| compound | symmetry | theory | energy of mixing from Cd2Hg3ZnTe6 and Mg2Hg3ZnTe6 in the Cm structure [meV/atom] |
|---|---|---|---|
| CdHg3MgTe6Zn | P1 | LDA | 0.346 |